ZrTaN2 (P-6m2) by PET-OMAD-S (machine-learned potential) -> K0 269 GPa
RhCo, (100) film, about 8 Å thick ({0001} on the underlying hexagonal axes) by r2SCAN -> E_vac − EF 5.0 eV
(11-20)-oriented trigonal InScYN3 surface (P3m1, no. 156), 8.4 Å thick film by HSE06 -> ionization potential (IP) 3.9 eV
trigonal Al2InScO6 (P-3m1, no. 164) by PBEsol -> C13 144.0 GPa, C33 314.9 GPa, C44 124.3 GPa
(001)-oriented scheelite-type MoCaO4 surface, 8.5 Å thick film by MACE-MPA-0 (machine-learned potential) -> surface formation energy 0.5 J m-2
(100)-oriented tetragonal Os2LaSi2 surface (I4/mmm, no. 139), 8.4 Å thick film by PBEsol -> surface formation energy 2.3 J m-2
(110)-oriented tetragonal FeMnVTi surface (P4mm, no. 99), 4.1 Å thick film by PBEsol (remark: doubtful) -> ⟨dNN⟩ 2.281 Å, geometric slab thickness excluding atomic radii 2.179 Å, minimum nearest-neighbour distance 2.232 Å
rhombohedral PdNiCo6Si8 (R3, no. 146) by r2SCAN -> calculated VBM–CBM gap 0.0 eV
wurtzite InP (P63mc), (10-10) surface, 3.6 Å film by revPBE+D3(BJ) (remark: doubtful: it includes the strain energy of another functional's geometry) -> surface formation energy 0.7 J m-2; vs observed: InP (F-43m): surface energy = 0.86 J/m² ((110) face, fracture surface energy)
rhombohedral Ga3AlAg4O4Se4 (R3m, no. 160) by PBE+D3(BJ) -> electronic density of states near the Fermi level (within about 0.4 eV) 0.255 states/eV per atom
monoclinic Al2InScN4 (Pm, no. 6), O_N (next to 3 Al and 1 In), sublattice concentration 1/16 by PBE -> substitution energy -1.4 eV
MoCoNiCu (I-4m2) by AM05 -> electronic density of states near the Fermi level (within about 0.2 eV) 0.803 states/eV per atom, avg. Fermi velocity vF 2.754 10⁵ m/s
(100)-oriented orthorhombic Sn2SSe surface (Pmn21, no. 31), 8.2 Å thick film by PBEsol -> ⟨dNN⟩ 2.624 Å, geometric slab thickness excluding atomic radii 6.376 Å, minimum nearest-neighbour distance 2.499 Å
ScVTe10 (Amm2) by PBE+D3(BJ) -> electronic density of states near the Fermi level (within about 0.4 eV) 0.357 states/eV per atom, degree of spin polarisation around EF 25.55 %, largest on-site spin moment 1.080 μB
hexagonal MoWB4 (P-6m2, no. 187) by PET-OMAD-S (machine-learned potential) -> heat of formation -0.4 eV atom⁻¹
monoclinic Pt3TiSi4 (Pm, no. 6) by r2SCAN -> electronic density of states near the Fermi level (within about 0.4 eV) 0.443 states/eV per atom
(100)-oriented orthorhombic Cd4MgTe5 surface (Imm2, no. 44), 7.0 Å thick film by PBE -> conduction band minimum below the vacuum level 3.7 eV
Sn2PtS4Se2, Sb substituting for Se in a sheet, 1 in 6 by r2SCAN (remark: doubtful) -> total magnetization of the cell 1 μB
tetragonal GeSi5N8 (I-4, no. 82), Ce_Si (site 2 of 2), sublattice concentration 1/10 by PBE -> cell length a 6.653 Å, length of lattice vector c 6.750 Å, average nearest-neighbor distance at the 4-coordinate dopant site 2.213 Å, change in cell volume per atom 6.216 %
NbTiO4 (P4/mmm) by WC -> total magnetic moment per atom 0.2 μB/atom
trigonal GaInSb2 (P3m1, no. 156), Sb_In (q = 0), 36 atoms per supercell by HSE06 -> calculated E_LUMO − E_HOMO 0.000 eV, total magnetization of the cell 0.015 μB, largest on-site spin moment 0.002 μB
TaNb2CN2 (Immm), (010) surface, 6.6 Å film by PBE -> E_vac − EF 3.3 eV
orthorhombic Mo2WTaSi8 (Cmm2, no. 35) by r2SCAN+rVV10 -> electronic density of states near the Fermi level (within about 0.4 eV) 0.223 states/eV per atom
TaWSe4, neutral Se vacancy (next to 1 Ta and 2 W) in a sheet, 36-atom cell, from the pure elements by r2SCAN -> ΔEf 3.1 eV
LiNaAg2O2 (C2/c), Pb substituting for Li, 1 in 4 by RPBE (remark: doubtful: it includes the strain energy of another functional's geometry) -> substitution energy 2.5 eV
rhombohedral Sn4As3 (R-3m, no. 166), V_Sn (q = 0) (6-fold site), 28 atoms per supercell by PBEsol -> electronic density of states near the Fermi level (within about 0.4 eV) 0.370 states/eV per atom
rutile GeO2 (P42/mnm), neutral Ge vacancy, 24-atom cell by mBJ -> total magnetization of the cell 4 μB, largest on-site spin moment 0.643 μB
cristobalite-type BPO4 (I-4), neutral B vacancy, 30-atom cell by r2SCAN -> total magnetization of the cell 3.001 μB, largest on-site spin moment 0.534 μB
tetragonal Cu6NiPt (P4/mmm, no. 123), Zn_Ni, sublattice concentration 1/4 by LDA (remark: doubtful: it includes the strain energy of another functional's geometry) -> substitution energy -0.6 eV
trigonal NbTiCN (P3m1, no. 156) by PBEsol -> electronic density of states near the Fermi level (within about 0.2 eV) 0.733 states/eV per atom, avg. Fermi velocity vF 2.474 10⁵ m/s
cubic Sc2CdO4 (Fd-3m, no. 227), Sc_Cd (q = 0), 28 atoms per supercell by PBE0 (remark: doubtful) -> total magnetization of the cell 0.000 μB, largest on-site spin moment 0.000 μB
trigonal Zn5CdSTe5 (P3m1, no. 156), In_Cd, sublattice concentration 1/4 by r2SCAN (remark: doubtful: the moment doesn't fit the electron count, so bands are partly filled on this k-mesh) -> total magnetization of the cell 0.778 μB, largest on-site spin moment 0.129 μB